Computed values

AsHgO4Zn (P-1, #2)
functional: HSE06
calculated band gap: 3.43 eV

Br2Cd2S (R-3m, #166)
functional: HSE06+D3
calculated band gap: 2.94 eV